At the LC-ωPBE-D3(BJ)/SMD//B3LYP-D4 level, Si-N bond breaking by H2O (H3PO4-assisted, aqueous, Si3N4 cluster model Si(NH2)(OH)2-N(SiH3)2) (1 M etchant, 3 more waters treated explicitly, associative channel) (remark: this method missed its lab check; ωB97M-V's Si-N barriers are far below those from measured etch rates) shows a Δ‡G at 25 °C (greatest increase from the reactants or any preceding local minimum) of 25.6 kJ/mol and a log10 of the per-bond transition state theory rate in s⁻¹ at 25 °C in 1 M etchant of 8.3.

At the ωB97M-V//ωB97X-D3(BJ) level, gaseous NbH (name: niobium monohydride) (remark: not checked against measurements) shows an IE_v of 6.93 eV, a first adiabatic ionization energy of 6.92 eV and a vertical electron affinity (VEA) of 0.70 eV.

According to DFT-HSE06, an interstitial nitrogen atom in ZnGaInO4 (P2/m, monoclinic) (Ga and Zn ordered in rows, charge +1, spin 1, about Cs symmetry, nucleus: O with 1 N at 1.24 Å, 1 Ga at 2.11 Å and 1 In at 2.31 Å, 1.24 Å from the atom with the most spin) (remark: this charge is never the stable one) has a principal component of A(¹⁷O) with the smallest absolute value of 27.1 MHz, a ¹⁷O HFC principal value Aii (second largest in magnitude) of -36.5 MHz, a principal component of A(¹⁷O) with the largest absolute value of -62.5 MHz and a core-polarisation term of the isotropic ¹⁷O HFCC of 41.0 MHz.

At the RPBE on rescaled rev-vdW-DF2 geometries level, Cl absorbed interstitially just under the (111) surface of Pt (Cl areal density 2.1 nm⁻², energetically preferred site between 2.15 and 4.3 Å deep) (remark: the same calculation in rev-vdW-DF2 missed its lab check on pure metals; a host atom moved far off its site) shows a formation energy of absorbed chlorine from HCl(g) with ½ H2(g) as byproduct (negative means exothermic) of 4.42 eV and an E_rel with respect to Cl_ads of 4.47 eV.

At the r2SCAN on HSE06 geometries level, an interstitial zirconium atom in diamond cubic Si (Fd-3m, cubic) (charge +2, spin 1, about C3v symmetry, nucleus: Si with 4 Si at 2.35 to 2.53 Å and 1 Zr at 2.79 Å, 2.79 Å from the atom with the most spin, mean of 3 alike) (remark: the isotropic part lacks core polarization) shows a ²⁹Si isotropic hf coupling (Axx + Ayy + Azz)/3 of 1.36 MHz and an A_dip(²⁹Si) (A∥ = A_iso + 2A_dip) of -2.46 MHz.

At the DFT-PBEsol level, anatase TiO2 with 2 Al for Ti and 2 F for O in 8 formula units (lowest arrangement found, stress-free, space group P2221, the ideal anatase cell's axes a ≤ b) (remark: not checked against measurements) shows a lattice parameter a of 3.734 Å, a unit cell parameter b of 3.734 Å, a cell parameter along the c axis of 9.564 Å and a Vf.u. of 33.35 Å^3.

At the DFT-r2SCAN level, an interstitial lithium atom in Al7InN8 (Cm, monoclinic) (chemically ordered alloy) shows a lithium Bader net charge at a total defect charge of +1 of 0.84 e.

At the optB88-vdW//rev-vdW-DF2 level, the reaction 3/2 Ir(s) + O3(g) → 3/2 IrO2(s) (remark: not checked against measurements) shows a ΔEel for the reaction of -5.96 eV, a reaction free energy ΔG(T = 200 °C, pi = 1 bar for each gas) of -4.81 eV, a reaction free energy ΔG(T = 300 °C, pi = 1 bar for each gas) of -4.59 eV and a reaction free energy ΔG(T = 400 °C, pi = 1 bar for each gas) of -4.37 eV.